Calculated properties

Q: What does r²SCAN give for N on B's site next to Si on B's site in h-BN [P63/mmc] (at the measured lattice, charge +1) (remark: such values missed their lab check, which had only other elements)?
A: The initial-state B 1s BE shift vs. pristine bulk (one atom, 3.8 Å from defect center) is 0.97 eV and the initial-state B 1s BE shift vs. pristine bulk (one atom, 3.9 Å from defect center) is 1.66 eV.

Task: estimate the r²SCAN result for the C-C pair (C_As–C_As) in cubic boron monoarsenide (charge state 0) (remark: such values missed their lab check, which had only other elements; one k-point can split like atoms by about 0.3 eV).
Answer: initial-state B 1s BE shift vs. pristine bulk (one atom, 5.0 Å from defect center) -0.22 eV